1. ordered In0.5Ga0.5Te [#156], -2.4% biaxial strain in the (0001) plane: PET-OMat-S+D3(BJ) (machine-learned potential) strain energy 8.795 meV per atom, mean in-plane normal stress in the tension-positive convention -1.882 GPa
2. PtCoY2B [#123], +1.5% biaxial strain in the (110) plane: MACE-MPA-0 (machine-learned potential) strain energy 5.100 meV per atom, mean in-plane normal stress in the tension-positive convention 2.860 GPa
3. BiSbGeO5 [#8], +0.8% uniaxial strain along [001]: CHGNet 0.3.0+D3(BJ) (machine-learned potential) strain energy 0.250 meV per atom, uniaxial stress (tension positive) 0.678 GPa
4. MgFeNi2C [P4/mmm], -0.5% uniaxial strain along [100]: DFT-r2SCAN (remark: doubtful) strain energy 0.203 meV per atom, uniaxial stress (tension positive) -1.325 GPa
5. CsK2Sb [Fm-3m], -2% biaxial strain in the (001) plane: DFT-PBEsol strain energy 2.443 meV per atom, mean in-plane normal stress in the tension-positive convention -0.495 GPa
6. SnSi3 [Pmmn], -2.25% biaxial strain in the (010) plane, other dimensions held: GFN1-xTB (tight binding) strain energy 14.86 meV per atom, mean in-plane normal stress in the tension-positive convention -4.549 GPa
7. MoLuO4Br [#2], -0.8% uniaxial strain along [001]: DFT-PBEsol strain energy 0.325 meV per atom, uniaxial stress (tension positive) -0.758 GPa
8. GaAl3Mo4Zr4 [#38], -2.4% biaxial strain in the (001) plane: DFT-r2SCAN (remark: doubtful) strain energy 19.91 meV per atom
9. α-Bi2SeO5 [Aem2], +1.6% uniaxial strain along [001], other dimensions held: MACE-MPA-0+D3(BJ) (machine-learned potential) strain energy 1.498 meV per atom, uniaxial stress (tension positive) 1.843 GPa
10. Hf3S3SeTe2 [#157], +2.25% shear strain between [11-20] and [0001]: optB88-vdW strain energy 0.379 meV per atom, shearing stress 0.204 GPa
11. spinel In2CdO4 [#227], -2% biaxial strain in the (110) plane: DFT-r2SCAN strain energy 7.665 meV per atom, mean in-plane normal stress in the tension-positive convention -4.391 GPa
12. RbCO3 [R-3c], -3.6% biaxial strain in the (11-20) plane, other dimensions held: r2SCAN+SOC strain energy 6.109 meV per atom, mean in-plane normal stress in the tension-positive convention -1.490 GPa
13. M'-TaGdO4, +1.5% shear strain between [010] and [100]: PET-OMat-S (machine-learned potential) strain energy 0.575 meV per atom, shearing stress 0.946 GPa
14. InPS3Se [#1], +3% uniaxial strain along [001]: DFT-r2SCAN strain energy 2.419 meV per atom, uniaxial stress (tension positive) 0.993 GPa
15. B2Al4P5As [#156], -0.75% biaxial strain in the (0001) plane: CHGNet 0.3.0 (machine-learned potential) strain energy 0.559 meV per atom, mean in-plane normal stress in the tension-positive convention -0.344 GPa
16. ordered AlSb0.6As0.4 [#8], +2.25% biaxial strain in the (001) plane, other dimensions held: SevenNet-0 (machine-learned potential) strain energy 9.975 meV per atom, mean in-plane normal stress in the tension-positive convention 2.500 GPa